Experimentally, Ho6Mn23 (Fm-3m) has a saturation moment per atom of 1.91 μB. When Ho6Mn23 [Fm-3m] is calculated with DFT (r2SCAN) (remark: 4f moments left out), the magnetic moment is 1.20 μB/atom.
We ran DFT (r2SCAN) on Y3GaTe2 [C2/m] and found that its magnetic moment is 0.00 μB/atom.
When Co24Pt5 [I4/m] is calculated with DFT (r2SCAN), the magnetic moment is 1.65 μB/atom.
We ran r2SCAN+rVV10 on rock-salt yttrium monoantimonide and found that its magnetic moment is 0.00 μB/atom.
When LiCoN [Pnma] is calculated with DFT (r2SCAN), the magnetic moment is 0.00 μB/atom.
We ran DFT (r2SCAN) on CoTi3Se6 [R-3] (remark: the magnetic order is undecided) and found that its magnetic moment is 0.00 μB/atom.
We ran r2SCAN+rVV10 on CuBe2GaSe4 [I-42m] and found that its magnetic moment is 0.00 μB/atom.
When AgMgInSe3 [C222] is calculated with DFT (r2SCAN), the magnetic moment is 0.00 μB/atom.
When Ti8O13 [R-3] is calculated with DFT (r2SCAN), the magnetic moment is 0.00 μB/atom.
We ran DFT (r2SCAN) on CsGa7 [R-3m] and found that its magnetic moment is 0.00 μB/atom.
When ZnMoTeO6 [P2_12_12] is calculated with r2SCAN+D4, the magnetic moment is 0.00 μB/atom.
We ran hybrid DFT (HSE06) on CuCdGaS3 [C2221] and found that its magnetic moment is 0.00 μB/atom.
We ran DFT (r2SCAN) on NaNb2O4 [Imm2] (remark: the magnetic order is undecided) and found that its magnetic moment is 0.05 μB/atom.
We ran DFT (r2SCAN) on ordered PtCd0.5Zn0.5 [P4/mmm] and found that its magnetic moment is 0.00 μB/atom.
We ran DFT (r2SCAN) on double perovskite neodymium magnesium titanate (remark: 4f moments left out) and found that its magnetic moment is 0.00 μB/atom.
We ran DFT (r2SCAN) on MnBe2 [P63/mmc] and found that its magnetic moment is 0.00 μB/atom.
We ran r2SCAN+rVV10 on zinc-blende GaP [F-43m] and found that its magnetic moment is 0.00 μB/atom.
When Ag2CdSnSeS3 [P1] is calculated with HSE06+D3, the magnetic moment is 0.00 μB/atom.
We ran r2SCAN+U on Ag3V2O8 [P-1] and found that its magnetic moment is 0.00 μB/atom.
We ran DFT (r2SCAN) on K3Ta(O2)4 [I-42m] and found that its magnetic moment is 0.00 μB/atom.
We ran r2SCAN+rVV10 on Sr3N2 [Ia-3] and found that its magnetic moment is 0.00 μB/atom.
When double perovskite Ba2YSbO6 is calculated with hybrid DFT (HSE06), the magnetic moment is 0.00 μB/atom.
We ran r2SCAN+rVV10 on Nd3InS6 [Pnnm] (remark: 4f moments left out) and found that its magnetic moment is 0.00 μB/atom.
We ran DFT (r2SCAN) on SnTaO3 [C2] and found that its magnetic moment is 0.00 μB/atom.
When Ca2Ir2Si2B [C2/m] is calculated with DFT (r2SCAN), the magnetic moment is 0.00 μB/atom.
We ran DFT (PBEsol) on A15 V3Ge [Pm-3n] and found that its magnetic moment is 0.00 μB/atom.
We ran r2SCANh on ZnAlAsS [P3m1] and found that its magnetic moment is 0.00 μB/atom.
When Ge2SiSe6 [C2/c] is calculated with r2SCAN+rVV10, the magnetic moment is 0.00 μB/atom.
We ran hybrid DFT (HSE06) on CsSnS3 [P-1] and found that its magnetic moment is 0.00 μB/atom.
We ran r2SCANh on Be2SnGeSb4 [I-4] and found that its magnetic moment is 0.00 μB/atom.
We ran DFT (r2SCAN) on Ag3Cd [I4/mmm] and found that its magnetic moment is 0.00 μB/atom.
When Y2InSn3 [Amm2] is calculated with optB86b-vdW, the magnetic moment is 0.00 μB/atom.